Calculated properties

We ran r2SCAN molecular dynamics on one impact of a neutral 50 eV Ar atom on chlorinated m-HfO$_{2}$(-111) with 2.3 on-top Cl and 6.9 bridge-site Cl per nm² (incident along the normal, aimed at a point 0.1 Å from the middle of the widest gap between the top atoms, on a line that passes 0.14 Å from O 0.6 Å below the top and 1.89 Å from Hf 0.1 Å below the top, slab at 0 K, depths below the host's highest atom, negative above it) (remark: one trajectory, not a mean) and found that its rise in potential energy 26.9 fs into the simulation is 14.13 eV, its rise in potential energy 30.2 fs into the simulation is 20.10 eV, its rise in potential energy 62.5 fs into the simulation is 22.18 eV, its rise in potential energy 102.2 fs into the simulation is 31.64 eV, its rise in potential energy 207.8 fs into the simulation is 22.58 eV and its rise in potential energy 330.8 fs into the simulation is 18.26 eV. We ran r2SCAN molecular dynamics on one impact of a neutral 25 eV He atom on pristine W(100) (incident along the normal, on a line that passes 1.18 Å from W at the top and 1.79 Å from W at the top, slab at 0 K, depths below the host's highest atom, negative above it) (remark: one trajectory, not a mean) and found that its rise in potential energy 12.5 fs into the simulation is 9.78 eV, its rise in potential energy 15.3 fs into the simulation is 12.70 eV, its rise in potential energy 30.4 fs into the simulation is 20.17 eV, its rise in potential energy 46.3 fs into the simulation is 10.18 eV, its rise in potential energy 87.4 fs into the simulation is 17.09 eV and its rise in potential energy 140.3 fs into the simulation is 14.47 eV. When one impact of a neutral 5 eV Cl atom on Si(100)-(2×1), with one F on each dimer atom (incident along the normal, aimed at a point 0.1 Å from the highest Si atom, on a line that passes 0.59 Å from F 1.5 Å above the top and 0.10 Å from Si at the top, slab at 0 K, depths below the host's highest atom, negative above it) is calculated with r2SCAN molecular dynamics (remark: one trajectory, not a mean), the rise in potential energy 90.1 fs into the simulation is 0.78 eV, the rise in potential energy 118 fs into the simulation is 0.68 eV, the rise in potential energy 197.8 fs into the simulation is 2.40 eV, the rise in potential energy 239.4 fs into the simulation is 0.94 eV, the rise in potential energy 279.4 fs into the simulation is 0.40 eV and the rise in potential energy 360.5 fs into the simulation is 0.93 eV.